## tetragonal CaRhNiSi2 (I-4m2)
HSE06 hybrid DFT results
remark: doubtful: it includes the strain energy of another functional's geometry
formation energy from the elements: -0.83 eV/atom

## triclinic Be2Ge2PSb2As (P1)
r2SCAN meta-GGA results
formation energy from the elements: -0.11 eV/atom

## cubic Fe6NiPtN2 (Fm-3m)
DFT (PBEsol) results
formation energy from the elements: -0.17 eV/atom

## La3Al3Ga (Imm2)
SG4 results
formation energy from the elements: -0.44 eV/atom

## hexagonal zirconium digermanide (ZrGe2) (P6222)
DFT (PBEsol) results
formation energy from the elements: -0.63 eV/atom

## HgZn3S3Se (P3m1)
PBEsol+D3(BJ) results
remark: doubtful: it includes the strain energy of another functional's geometry
formation energy from the elements: -0.61 eV/atom

## cubic MnRuIrGe (F-43m)
DFT (PBEsol) results
formation energy from the elements: -0.22 eV/atom

## triclinic In3GaAl2AsSb5 (P1)
MACE-MPA-0 (machine-learned potential) results
formation energy from the elements: -0.17 eV/atom

## trigonal MgY2Rh3 (P-3m1)
r2SCAN+SOC results
remark: doubtful: it includes the strain energy of another functional's geometry
formation energy from the elements: -0.78 eV/atom

## orthorhombic GaAl7Sb4As4 (Pmm2)
r2SCAN meta-GGA results
formation energy from the elements: -0.39 eV/atom

## cubic Zr3Ir (Pm-3n)
MS2 results
remark: doubtful: it includes the strain energy of another functional's geometry
formation energy from the elements: -0.43 eV/atom

## orthorhombic Hf3Ru4Al (Pmmm)
r2SCAN meta-GGA results
formation energy from the elements: -0.84 eV/atom